Computed values

At the DD-RSH-CAM with spin-orbit coupling level, rubidium chloride (RbCl) (Pm-3m) shows a calculated energy by which the lowest direct gap exceeds the band gap with the DD-RSH-CAM functional of 0.04 eV.

At the DD-RSH-CAM with spin-orbit coupling level, Sr₂AsI (R-3m) shows a calculated energy by which the lowest direct gap exceeds the band gap with the DD-RSH-CAM functional of 0.23 eV.

According to DD-RSH-CAM with spin-orbit coupling, ordered BeSe₀.₆S₀.₄ (Cmc2₁) has a calculated energy by which the lowest direct gap exceeds the band gap with the DD-RSH-CAM functional of 0.16 eV.

At the DD-RSH-CAM with spin-orbit coupling level, CsSrTeCl (P4/nmm) shows a calculated energy by which the lowest direct gap exceeds the band gap with the DD-RSH-CAM functional of 0.00 eV.

At the DD-RSH-CAM level, CaBe₂F₆ (P2) shows a calculated energy by which the lowest direct gap exceeds the band gap with the DD-RSH-CAM functional of 0.09 eV.

According to DD-RSH-CAM with spin-orbit coupling, PbB₂O₃F₂ (P31m) has a calculated energy by which the lowest direct gap exceeds the band gap with the DD-RSH-CAM functional of 0.23 eV.

According to DD-RSH-CAM, potassium sulphate (K₂SO₄) (P6₃mc) has a calculated energy by which the lowest direct gap exceeds the band gap with the DD-RSH-CAM functional of 0.05 eV.

At the DD-RSH-CAM level, Li₃Al₂H₈(BH₄) (P2₁) shows a calculated energy by which the lowest direct gap exceeds the band gap with the DD-RSH-CAM functional of 0.15 eV.

At the DD-RSH-CAM with spin-orbit coupling level, NaGeB₃ (R-3m) shows a calculated energy by which the lowest direct gap exceeds the band gap with the DD-RSH-CAM functional of 0.34 eV.

According to DD-RSH-CAM with spin-orbit coupling, Be₄In₃Al₅S₁₆ (P1) has a calculated energy by which the lowest direct gap exceeds the band gap with the DD-RSH-CAM functional of 0.00 eV.

At the DD-RSH-CAM with spin-orbit coupling level, zircon-type yttrium orthophosphate shows a calculated energy by which the lowest direct gap exceeds the band gap with the DD-RSH-CAM functional of 0.03 eV.

At the DD-RSH-CAM with spin-orbit coupling level, chalcopyrite CuAlS2 (I-42d) shows a calculated energy by which the lowest direct gap exceeds the band gap with the DD-RSH-CAM functional of 0.00 eV.

At the DD-RSH-CAM with spin-orbit coupling level, LuAl(BO3)2 (R-3) shows a calculated energy by which the lowest direct gap exceeds the band gap with the DD-RSH-CAM functional of 0.00 eV.

At the DD-RSH-CAM with spin-orbit coupling level, In2SiSe4 (I222) shows a calculated energy by which the lowest direct gap exceeds the band gap with the DD-RSH-CAM functional of 0.40 eV.

According to DD-RSH-CAM with spin-orbit coupling, TlInCl₂ (P-1) has a calculated energy by which the lowest direct gap exceeds the band gap with the DD-RSH-CAM functional of 0.30 eV.

According to DD-RSH-CAM with spin-orbit coupling, CuPt-ordered In₀.₅Ga₀.₅P (R3m) has a calculated energy by which the lowest direct gap exceeds the band gap with the DD-RSH-CAM functional of 0.00 eV.

According to DD-RSH-CAM with spin-orbit coupling, antiperovskite Sr₃SbN (Pm-3m) has a calculated energy by which the lowest direct gap exceeds the band gap with the DD-RSH-CAM functional of 0.00 eV.

According to DD-RSH-CAM with spin-orbit coupling, K₂PtH₄ (I4/mmm) has a calculated energy by which the lowest direct gap exceeds the band gap with the DD-RSH-CAM functional of 0.00 eV.

According to DD-RSH-CAM with spin-orbit coupling, ordered GeSe₀.₅S₀.₅ (P6₃mc) has a calculated energy by which the lowest direct gap exceeds the band gap with the DD-RSH-CAM functional of 0.44 eV.

At the DD-RSH-CAM with spin-orbit coupling level, K2Te (Fm-3m) shows a calculated energy by which the lowest direct gap exceeds the band gap with the DD-RSH-CAM functional of 0.04 eV.

According to DD-RSH-CAM, KSiBO₄ (P31c) has a calculated energy by which the lowest direct gap exceeds the band gap with the DD-RSH-CAM functional of 0.00 eV.

According to DD-RSH-CAM with spin-orbit coupling, Tl₃AsS₃ (R3m) has a calculated energy by which the lowest direct gap exceeds the band gap with the DD-RSH-CAM functional of 0.00 eV.

At the DD-RSH-CAM with spin-orbit coupling level, Rb2K2BeAs2 (R-3m) shows a calculated energy by which the lowest direct gap exceeds the band gap with the DD-RSH-CAM functional of 0.04 eV.

According to DD-RSH-CAM with spin-orbit coupling, Pa₂ZrO₅S₂ (P3m1) has a calculated energy by which the lowest direct gap exceeds the band gap with the DD-RSH-CAM functional of 0.32 eV.